First-principles data

When a single Co adatom on Co(0001) under 1.5% of biaxial compression is calculated with transition-state theory on RPBE (remark: not checked against measurements; only a scale, as the barrier is under 3 kT), the single-path hopping rate in the most favorable direction at 250 °C is 1.7e+11 s⁻¹ and the single-path hopping rate in the most favorable direction at 400 °C is 3.1e+11 s⁻¹.
When an In atom (bonded to 5 O; 3.57 Å from the defect) at interstitial H (charge -1; as H on metal; nearest metals Ga at 1.5 Å, Ga at 2.3 Å, Zn at 2.5 Å, Zn at 3.0 Å and Ga at 3.1 Å) in amorphous In-Ga-Zn oxide (In:Ga:Zn = 1:1:4) is calculated with HSE06 on r²SCAN geometries (remark: such values missed their lab check, which had only other elements; a learned potential made the glass; usually not the lowest form at this charge), the QCC C_Q for In-115 is -243 MHz.
We ran RPBE//r²SCAN+rVV10 on the removal of one surface atom as AlF3(g) on AlN(10-10), with one NH2 on each top Al and one H on each top N, after adsorbing 4.3 HF per nm² (0.93 nm² slab cell) (remark: not checked against measurements; an upper bound) and found that its ΔE_removal at the most favorable site found, with any ligands drawn from the surface is 6.42 eV.
We ran RPBE on Cu substituting for Al at the metastable form of the coincidence interface of RuAl(110) with O-terminated α-quartz SiO2(0001) (solute coverage 1 atom per 1.26 nm², 10:6 coincidence cell, 0° rotation, SiO2 strained 1.1% and -1%) (remark: not checked against measurements; an idealized interface, with no sites tried inside the SiO2; the partner has distorted; the clean interface may be only metastable; the host has moments that may be an artifact; the interface was relaxed in a higher electronic state) and found that its segregation energy at the most stable site, relative to a substitutional site in bulk RuAl (negative = favorable segregation) is -0.85 eV.